Computed values

magnesium scandium oxide (MgSc2O4) in Cmce; AM05; mean electron mass: 1.13 m_e
yttrium iron cobalt germanide (Y2FeCoGe4) in C2, +0.75% (001) biaxial strain; PET-OMAD-S (machine-learned potential); volume: 17 Å³/atom
gallium bromide (GaBr2) in C2/m; r2SCAN+rVV10 (remark: doubtful: two programs disagree under rev-vdW-DF2); lattice constant b: 7.530 Å
B2 IrAl; WC (remark: doubtful); mean Fermi velocity: 3.979 10⁵ m/s